Simulation summary

formula, symmetry, functional, remark, ΔE relative to the R-3m configuration [meV per atom]
ordered Sn0.5Ge0.5Te, Imma, PET-OMAD-S (machine-learned potential), -, 11.04
FeCo, Imma, MACE-MPA-0 (machine-learned potential), -, -1.560
L10 NiPd, P4/mmm, SevenNet-l3i5 (machine-learned potential), -, -45.85
ordered Sr0.5Ca0.5F2, P4/mmm, PBEsol, -, 1.091
Hf2CN, Fd-3m, PET-OMat-S (machine-learned potential), -, 0.103
PdPt, Fd-3m, PBEsol, doubtful: it includes the strain energy of another functional's geometry, 0.915
ordered Sc0.5Ga0.5N, Imma, PET-OMAD-S (machine-learned potential), -, 27.31